| compound | symmetry | system | theory | remark | result |
|---|---|---|---|---|---|
| Fe5CoRh2 | I4/mmm | - | HISS | - | electronic DOS in a window of about ±0.2 eV centered on the Fermi energy 0.204 states/eV per atom; spin polarization ratio near the Fermi energy -16.72 %; maximum spin magnetic moment on a single atom 3.389 Bohr magnetons |
| Mg₃Sc₂O₆ | R3m, no. 160 | - | SevenNet-l3i5 (machine-learned potential) | - | elastic stiffness constant C44 55.43 GPa; ν_VRH 0.316; polycrystalline longitudinal sound velocity 8.160 km s⁻¹; S-wave velocity of the polycrystalline material 4.230 km s⁻¹; elastic-constant Debye temperature TD 607.8 K |
| MoPd₄Ag | Pmmm, no. 47 | +2.4% (010) biaxial strain, out-of-plane dimension fixed | GGA-PBEsol | - | calculated band gap 0.00 eV |
| Li₃LuBi₂ | P3̄m1, no. 164 | - | HSE | - | electronic DOS in a window of about ±0.2 eV centered on the Fermi energy 0.039 states/eV per atom |
| Pt₂MoTeSe₅ | Cm, no. 8 | - | r²SCAN | doubtful: it relaxed to a cell whose proportions differ from the given one's by over 8% | volume 24.3 Å³ per atom |
| Ag₈In₃Bi | R3m, no. 160 | - | PET-MAD-S 1.6 (machine-learned potential) | - | lowest q = 0 optical phonon frequency ν_opt (minus sign if imaginary) -37.14 cm-1 |
| LaSi₃ | Pm3̄m, no. 221 | - | MACE-MPA-0 (machine-learned potential) | - | isotropic shear modulus μ (Hill approximation) 39.34 GPa; Young's modulus E in the Hill approximation 101.9 GPa; elastic stiffness constant C11 126.1 GPa; elastic stiffness constant C12 61.09 GPa; elastic stiffness constant C44 44.70 GPa; ω_max(Γ) of the simulation cell 226.2 cm-1 |
| HfVPt₂Se₈ | P2/m, no. 10 | antiferromagnetic order between adjacent (010) planes | rVV10 | - | volume 23.0 Å³ per atom |
| Ti₃VC₄ | Cmmm, no. 65 | - | MACE-MPA-0 (machine-learned potential) | without LO-TO splitting | highest Γ-point phonon frequency 731 cm-1 |
| CdSiSbAs | I2₁2₁2₁, no. 24 | - | GGA-PBEsol | - | volume 26.7 Å³ per atom |
| Zr₄Ti₂BSb₂ | Amm2, no. 38 | - | GGA-PBEsol | - | volume 18.7 Å³ per atom |
| NbTa₂Fe₃ | P4/mmm, no. 123 | - | LDA | without LO-TO splitting | highest Γ-point phonon frequency 214 cm-1 |
| Cu₂C₃S₃ | P1̄, no. 2 | at 6 GPa | SOGGA | - | electronic DOS in a window of about ±0.4 eV centered on the Fermi energy 0.225 states/eV per atom |
| C₁₈H₁₆Cl₂N₄Pd | P1̄, no. 2 | at 1.5 GPa | LDA | doubtful | harmonic average of the effective mass of holes over crystal directions 5.355 mₑ |
| CB4Cl6O | R3m | +4.5% shear strain between [0001] and [11-20] | rMS-RPBEl | - | calculated band gap 4.48 eV |
| V₂CoSn | Immm, no. 71 | - | GGA-PBEsol | - | formation energy per atom -0.11 eV/atom |
| W₆CoMn₂Ni₃ | P4mm, no. 99 | - | GGA-PBEsol | - | formation energy per atom 0.11 eV/atom |
| Sr₂Pd₄As₃ | I4̄m2, no. 119 | at 6 GPa | mBEEF | - | electronic DOS in a window of about ±0.2 eV centered on the Fermi energy 0.358 states/eV per atom |
| ZrTi3Se8 | R-3m | - | rev-vdW-DF2 | - | formation energy per atom -1.18 eV/atom |
| θ-TaN | - | - | LDA | - | electronic DOS in a window of about ±0.2 eV centered on the Fermi energy 0.037 states/eV per atom |
| Sr₂NF | Fd3̄m, no. 227 | - | r²SCAN | - | me* 0.39 mₑ |
| CaCdMg₄Cu₄ | P1̄, no. 2 | - | r²SCAN | doubtful: it includes the strain energy of another functional's geometry | formation energy per atom -0.03 eV/atom |
| MoSnS₂Se₂ | C2/m, no. 12 | - | r2SCAN+rVV10 | - | formation energy per atom -0.49 eV/atom |
| Fe₆Al₂N | P4/mmm, no. 123 | - | PET-OMat-S (machine-learned potential) | - | lowest q = 0 optical phonon frequency ν_opt (minus sign if imaginary) 140.1 cm-1 |